Ga₅N₂PSbAs (Cm) by r2SCAN meta-GGA -> wavenumber of the lowest-lying optical phonon at the Brillouin zone centre (negative if imaginary) 57.64 1/cm
CrVMoWC₂ (P4mm), in the unit cell of NbMoVCrC₂ by DFT (PBEsol) -> wavenumber of the lowest-lying optical phonon at the Brillouin zone centre (negative if imaginary) 121.2 1/cm